DFT results

With r2SCAN meta-GGA, we obtain for As2AuCa2Cu (space group P-6m2, no. 187) a C11 of 163 GPa, a C12 of 74.8 GPa, a C13 of 28.1 GPa, a C33 of 86.4 GPa and a C44 of 30.5 GPa.

Calculations on Mg2RhIr5B2 (space group P4/mbm) with r2SCAN meta-GGA yield a largest spin magnetic moment in an atom-centered sphere of 0.57 μ_B, a mean spin-splitting energy over the uppermost 1 eV of the occupied bands of 0.007 eV, a mean spin splitting ⟨ΔE_s⟩ of the empty bands (lowest 1 eV) of 0.015 eV, a maximum current spin polarization of 0.0 % and an energy by which the best altermagnetic configuration is favored over the best non-altermagnetic one of 0.8 meV per magnetic atom.

Calculations on HgLiS2Tl (space group C2/m, no. 12) with r2SCAN+rVV10 yield a hole effective mass along the b axis of 0.58 m_0, a hole effective mass at 9 degrees from the direction perpendicular to the ab plane of 1.1 m_0 and a hole effective mass at 9 degrees from the crystallographic a direction of 1.2 m_0.

Calculations on Al3YZn (space group I4mm, no. 107) with r2SCAN meta-GGA yield an interband part of Im ε(ω) at a photon energy of 0.5 eV of 72, an interband part of Im ε(ω) at a photon energy of 0.75 eV of 50, an interband part of Im ε(ω) at a photon energy of 1 eV of 33, an interband part of Im ε(ω) at a photon energy of 1.25 eV of 32, an interband part of Im ε(ω) at a photon energy of 1.5 eV of 32 and an interband part of Im ε(ω) at a photon energy of 2 eV of 28.

With r2SCAN meta-GGA, we obtain for PdPtY3 (space group P-1, no. 2) an average volume per atom of 26 Å3/atom.

Calculations on Au4CuTa (space group P4/mmm, no. 123) with r2SCAN meta-GGA yield a ratio of absorption cross-section to particle volume for a small sphere suspended in water at wavelengths of 400 to 700 nm of 21 μm²/μm³ and a ratio of absorption cross-section to particle volume for a small sphere suspended in water at wavelengths of 700 to 1350 nm of 3.4 μm²/μm³.

Calculations on monoclinic double perovskite Lu2MnNiO6 with r2SCAN+U yield an average Bader volume per Lu atom of 11.3 Å³, an average Bader volume per Ni atom of 8.2 Å³, an average Bader volume per Mn atom of 6.5 Å³ and an average Bader volume per O atom of 11.3 Å³.

Calculations on TcAuAl2 (space group P4/mmm) with r2SCAN meta-GGA yield a ΔE_f of -0.5 eV atom⁻¹.

With r2SCAN meta-GGA, we obtain for BaCr2P2 (space group I4/mmm, no. 139) a ΔE_f of -0.8 eV atom⁻¹.

With r2SCAN meta-GGA, we obtain for La2VIr4Si3 (space group P-4m2) an elastic shear modulus of 72.9 GPa, an elastic modulus of 192 GPa, a lateral contraction ratio ν of 0.31, a density ρ of 11.1 g/cm^3, a bulk modulus (K) of 172 GPa and an elastic anisotropy (universal index) of 0.06.

With r2SCAN+rVV10, we obtain for Br6CaTl4 (space group R-3c, no. 167) an average volume per atom of 34 Å3/atom.

With r2SCAN meta-GGA, we obtain for Li3MnNp3Se8 (space group R-3m, no. 166) an electron occupation of the 3d subshell per manganese atom of 5.3, an occupied Mn 3d band centre relative to E_F of -3.35 eV, an electron occupation of the 6d subshell per neptunium atom of 2.1, an electron occupation of the 5f subshell per neptunium atom of 4.1, an occupied Np 5f band centre relative to E_F of -0.89 eV and an electron occupation of the 4p subshell per selenium atom of 4.7.

Calculations on F6Ga2Ti (space group P-3m1, no. 164) with r2SCAN+U+rVV10 yield a modulus of the titanium nuclear quadrupole coupling e²Qq/h of 2.04 MHz, a max. NQR freq. (Ti) of 0.438 MHz, an EFG tensor eigenvalue V_zz for F of 9.30 ×10²¹ V/m² and an asymmetry parameter of the electric field gradient at F of 0.01.

Calculations on Au5Ba2Pd5 (space group Pmmm, no. 47) with r2SCAN meta-GGA yield a plasma frequency of 3.67 eV, a Fermi-surface rms average of v_F of 6.94 ×10⁵ m/s, a ρλ of 27.7 ×10⁻¹⁶ Ω m², an ω_p,min of 2.71 eV, a maximum plasma frequency of 5.08 eV and a ρλ along the most favorable axis of 16.0 ×10⁻¹⁶ Ω m².

With r2SCAN+rVV10, we obtain for C2H5N3OS (space group P21/c, no. 14) a ΔE_f of -0.3 eV atom⁻¹.

With r2SCAN+rVV10, we obtain for GePtSe4 (space group C2/m, no. 12) a m*_DOS,h of 1.1 m_0, a valence-band effective DOS at 300 K of 2.8e+19 cm^-3 and an energy spacing of the two uppermost valence bands of 0.45 eV.

Calculations on C21H13N3O2 (space group P-1, no. 2) with r2SCAN+rVV10 yield a ΔE_f of 0.0 eV atom⁻¹.

Calculations on AlCu5Zr2 (space group Pbam, no. 55) with r2SCAN meta-GGA yield a PDOS(E_F) of zirconium 4d orbitals per eV per atom of Zr of 1.02, a PDOS(E_F) of copper 3d orbitals per eV per atom of Cu of 0.13 and a PDOS(E_F) of aluminum 3p orbitals per eV per atom of Al of 0.44.

With r2SCAN meta-GGA, we obtain for Pd15AgBi4 (space group P4/mmm) an average Bader volume per Pd atom of 16.5 Å³, an average Bader volume per Ag atom of 15.5 Å³ and an average Bader volume per Bi atom of 18.6 Å³.

Calculations on LaPd2Ag3 (space group P6/mmm) with r2SCAN meta-GGA yield a modulus of the palladium nuclear quadrupole coupling e²Qq/h of 110 MHz, a max. NQR freq. (Pd) of 33.1 MHz, an EFG tensor eigenvalue V_zz for Ag of 10.6 ×10²¹ V/m² and an asymmetry parameter of the electric field gradient at Ag of 0.64.

Calculations on Cs6H4S (space group Cmcm, no. 63) with r2SCAN+rVV10 yield a convex hull distance ΔE_hull of 24 meV per atom, an E_coh of 2.10 eV atom⁻¹ and a density ρ of 3.74 g/cm^3.

Calculations on AsInO4 (space group I41/amd, no. 141) with r2SCAN meta-GGA yield an average volume per atom of 12 Å3/atom.

With r2SCAN meta-GGA, we obtain for N3ScZr2 (space group P-3m1, no. 164) a reflectance trough wavelength of 410 nm and a reflectance at the dip of 9 %.

Calculations on CaPt4Ga2Al (space group R-3m) with r2SCAN meta-GGA yield an interband part of Im ε(ω) at a photon energy of 3 eV of 7.6 and an interband part of Im ε(ω) at a photon energy of 5 eV of 5.9.